DFT results

| compound | symmetry | theory | magnitude of the largest Co magnetic moment within atomic spheres [μ_B] |
|---|---|---|---|
| BaCoGe2Ir | I-4m2, #119 | hybrid DFT (HSE06) | 1.62 |